First-principles data

[PBEsol] NbV3O8 in Pm (remark: doubtful: the cell and its end members may not have kept one structure): energy of mixing from VO2 and NbO2 in the Pnma structure = -23.29 meV/atom